With r2SCAN, we obtain for CePd2Zn3 [P6/mmm, no. 191] a net magnetic moment of 0.20 μB/atom.
Calculations on NiRuF6 [P312] (-3% uniaxial strain along [1-100]) with HSE06 yield a net magnetic moment of 0.50 μB/atom.
Calculations on FeIr2Co [Pmmn, no. 59] with MS-PBEl yield a net magnetic moment of 0.87 μB/atom.
Calculations on Cd2WVN4 [P-6m2] (on the lattice of Cd2WMoN4) with r2SCAN yield a net magnetic moment of 0.12 μB/atom.
With vdW-DF, we obtain for ZrVS3Se [Pm, no. 6] (+1.5% uniaxial strain along [010]) a net magnetic moment of 0.17 μB/atom.
With vdW-DF-cx, we obtain for MnIr2Zn [P4/mmm, no. 123] (remark: not the ground state; doubtful) a net magnetic moment of 0.18 μB/atom.
With optB88-vdW, we obtain for FeCoPtAu5 [Pmm2, no. 25] a net magnetic moment of 0.63 μB/atom.
With vdW-DF-cx, we obtain for Ru3Ir2Co5 [P3m1, no. 156] a net magnetic moment of 0.73 μB/atom.
With HSE12s, we obtain for Co2PdPtNi8 [C2/m] a net magnetic moment of 1.10 μB/atom.
With PBEsol+SOC, we obtain for MgFeIr2 [Fm-3m] a net magnetic moment of 0.99 μB/atom.
With HSE06, we obtain for Co4CuIn [F-43m, no. 216] a net magnetic moment of 1.12 μB/atom.
With LDA, we obtain for TaV2C2 [P6_3/mmc, no. 194] (on the lattice of TaTi2C2) a net magnetic moment of 0.10 μB/atom.